| Compound | Symmetry | System | Functional | Remark | Result |
|---|---|---|---|---|---|
| β-PbF2(111) on top of rhombohedral KSmS2(0001) | - | - | r2SCAN+rVV10 | - | work of separation 0.347 J/m²; shortest distance across 2.68 Å; interface dipole 1.75 eV |
| SnNiHf10Sb4 | I422 | - | r²SCAN | - | energy of formation -0.52 eV per atom |
| CsCl-type PrCd(110) on top of cubic BP(110) | - | - | r2SCAN+rVV10 | - | shortest distance across 2.50 Å; interface dipole -1.98 eV |
| cubic HfB12(110) on top of cubic ZnS(110) | - | - | r2SCAN+rVV10 | - | shortest distance across 1.91 Å |
| Pm-3m KMgF3(100) on I41/amd TiO2(101), fit 2 | - | - | r2SCAN+rVV10 | - | work of separation 0.716 J/m²; shortest distance across 1.96 Å; interface dipole -0.939 eV |
| tetragonal InGaAs2(100) [zincblende (110)]/monoclinic Ba2ZnO3(010) heterojunction | - | - | r2SCAN+rVV10 with HSE06 band edges | - | valence offset (film less substrate) 0.809 eV; conduction offset (film less substrate) -3.10 eV |
| MoSeS on HgI2 | - | - | HSE06 with r2SCAN's spin-orbit shift | - | theoretical lower sheet's gap 2.56 eV; theoretical upper sheet's gap 1.94 eV |
| trigonal SrZn2P2(0001) on top of trigonal SrMg2Bi2(0001) | - | - | r2SCAN+rVV10 | - | work of separation 0.860 J/m²; shortest distance across 2.66 Å; interface dipole 0.669 eV |
| cubic GaN(100)/tetragonal HgCdTe2(001) [zincblende (100)] heterojunction | - | - | r2SCAN+rVV10 with HSE06 band edges | - | valence offset (film less substrate) -1.60 eV; conduction offset (film less substrate) 0.967 eV |
| cubic LaSn3(110) on top of bcc Mo(110) | - | - | r2SCAN+rVV10 | - | work of separation 2.73 J/m²; shortest distance across 2.70 Å; contact potential -0.367 eV |
| monoclinic Pd5B2(100) on top of hexagonal ZnO(11-20) | - | - | r2SCAN+rVV10 | - | shortest distance across 2.14 Å; interface dipole -0.467 eV |
| orthorhombic PtGe2(010) on top of monoclinic HfO2(11-1) | - | - | r2SCAN+rVV10 | this method failed a lab check: work of separation | work of separation 0.907 J/m² |
| 2D heterostructure HfNBr/BiOI | - | - | r2SCAN+rVV10 with HSE06 band edges | - | electron barrier from the lower sheet into the upper 0.895 eV |
| Y2C3 | I-43d | - | r²SCAN | - | net moment 0.00 μB per atom |
| Ta3Re3Co2B | P-62m | (10-11) surface | r²SCAN | - | surface energy 3.34 J/m² |
| Fd-3m LaNi2(111) on P63mc AlN(10-10), fit 2 | - | - | r2SCAN+rVV10 | - | shortest distance across 1.94 Å; interface dipole -0.957 eV |
| cubic Na2Se(111) on top of cubic SrCl2(111) | - | - | r2SCAN+rVV10 | - | work of separation 0.472 J/m²; shortest distance across 3.23 Å; interface dipole -0.982 eV |
| Ge2Si2O7 | C2/c | - | HSE06 | - | theoretical band gap 5.50 eV |
| P4/nmm PrOCl(001) on Pnma CsPbBr3(010) | - | - | r2SCAN+rVV10 with HSE06 band edges | 4f levels left out | valence offset (film less substrate) -1.72 eV; conduction offset (film less substrate) 2.51 eV |
| cubic CdF2(110)/hexagonal ZnO(11-20) heterojunction, fit 3 | - | - | r2SCAN+rVV10 with HSE06 band edges | - | valence offset (film less substrate) -2.18 eV; conduction offset (film less substrate) 0.524 eV |
| zincblende boron nitride | - | - | r2SCAN+rVV10 | - | net moment 0.00 μB per atom |
| La0.5Bi0.5Al0.25Sc0.75O3/NaNbO3 heterojunction (substrate: NaNbO3(001)) | - | - | a dielectric-dependent hybrid + spin-orbit coupling | this method failed a lab check: barrier for electrons | electron barrier from the first layer into the second -0.972 eV |
| tetragonal Mo3B2(201)/cubic C(110) contact | - | - | r2SCAN+rVV10 with HSE06 band edges | this method failed a lab check: a barrier's change between two metals on one substrate | electron barrier 4.28 eV; hole barrier 1.03 eV |
| cubic RbCl(100)/orthorhombic Ag2GeS3(110) heterojunction | - | - | r2SCAN+rVV10 with HSE06 band edges | - | valence offset (film less substrate) -2.70 eV; conduction offset (film less substrate) 1.97 eV |